Calculated properties

DFT-r2SCAN run on orthorhombic Hf6 N1 Sb2 [P2₁2₁2, No. 18] finished: density = 11.90 g/cm³, energy above competing phases = 136 meV/atom, cohesive energy = 6.01 eV/atom, states at Fermi level = 0.54 per eV per atom
DFT-r2SCAN run on triclinic mercury titanate [P-1, No. 2] finished: energy of formation = -2.11 eV per atom
DFT-HSE06 run on triclinic Ni(C₄H₆N₈)(N₃)₂ [P-1, No. 2] finished: calculated least direct gap = 4.41 eV
DFT-r2SCAN run on orthorhombic Ba2 O7 Ta2 [Cmcm, No. 63], (010)-oriented surface finished: semilocal ionisation energy = 7.38 eV, semilocal electron affinity = 3.87 eV
DFT-HSE06 run on tetragonal ordered In₀.₇₅Ga₀.₂₅N [I-42m, No. 121] finished: calculated least direct gap = 0.93 eV, calculated band gap with spin-orbit coupling = 0.92 eV
DFT-r2SCAN run on monoclinic Mo1 Pt3 [C2/m, No. 12] finished: shear modulus = 125 GPa, Young's modulus = 327 GPa
RPBE run on LiPr2Ni2 [Cmmm], (010) surface (remark: on the Li side of (010), next to Li, Ni and Pr) finished: barrier to splitting adsorbed N2 in RPBE = 0.56 eV, energy of N2's fragments side by side in RPBE = -1.73 eV
DFT-r2SCAN run on orthorhombic Ca5 Ge10 Tb4 [Amm2, No. 38] finished: density = 5.82 g/cm³, states at Fermi level = 0.399 per eV per atom
r2SCAN+U run on orthorhombic Al7 Cr7 Ge1 O48 Sb8 Tl1 [Cmm2, No. 35] finished: energy of formation = -2.17 eV per atom
r2SCAN+U run on Sr2GaCrO6 [Fm-3m] finished: net moment = 0.10 μB per atom
DFT-r2SCAN run on trigonal C1 Mg2 Ti2 [P-3m1, No. 164] finished: energy of formation = -0.45 eV per atom
DFT-r2SCAN run on tetragonal Cr4 La11 N20 Th1 [P4, No. 75] finished: surface energy of the lowest termination of the easiest face = 1.10 J/m², work function of the lowest termination of the easiest face = 1.39 eV
r2SCAN+U run on SrMoO3 [C2/m], (021) surface (remark: with the H2O split) finished: adsorption energy of H2O on a metal or metalloid ion = -1.62 eV, adsorption energy of CO on a metal or metalloid ion less that of H2O = 0.65 eV
DFT-r2SCAN run on Na2CdSiSe4 [Pc] finished: calculated band gap = 2.50 eV
r2SCAN+rVV10 run on rhombohedral Cu3 Ir3 Ru1 Te16 Zn1 [R-3, No. 148], (01-12)-oriented surface finished: surface energy = 0.62 J/m²
DFT-r2SCAN run on orthorhombic Ca23 O32 Rb1 Ta1 Zr3 [Amm2, No. 38] finished: net moment = 0.00 μB per atom